Mg₃ZnIn₂P₂N₈ (P1, No. 1) | DFT (r2SCAN) (remark: doubtful) | reciprocal of the direction-averaged inverse hole effective mass 1.326 m₀